Simulation summary

mBJ predicts that BaOSnSr2 (space group P4/mmm) has a theoretical electronic band gap of 0.00 eV.